InPt₂Sc₂ (P4/mbm)
functional: DFT (r2SCAN)
volume: 19 Å³/atom

Ir₂PuSi₂ (P4/nmm)
functional: DFT (r2SCAN)
volume: 17 Å³/atom

Zr₈C₃Bi₂N₃ (P3̄m1)
functional: DFT (r2SCAN)
volume: 15 Å³/atom

MnCuZn2 (P4/mmm)
functional: DFT (r2SCAN)
volume: 13 Å³/atom

Mo₇Ta (P4/mmm)
functional: DFT (r2SCAN)
volume: 16 Å³/atom

Fe₆MnTi₅ (Immm)
functional: DFT (r2SCAN)
volume: 13 Å³/atom

CuRh₂La₂Ge₃ (Amm2)
functional: DFT (r2SCAN)
volume: 20 Å³/atom

AgCa₂BaF₈ (P1̄)
functional: DFT (r2SCAN)
volume: 15 Å³/atom

Al₆Ru₅Co (Immm)
functional: DFT (r2SCAN)
volume: 13 Å³/atom

InCu₂BaS₄ (I4̄2m)
functional: DFT (r2SCAN)
volume: 22 Å³/atom

CuBaSb (P6̄m2)
functional: r²SCAN+rVV10
volume: 29 Å³/atom

Pd₄LaCa (F4̄3m)
functional: DFT (r2SCAN)
volume: 19 Å³/atom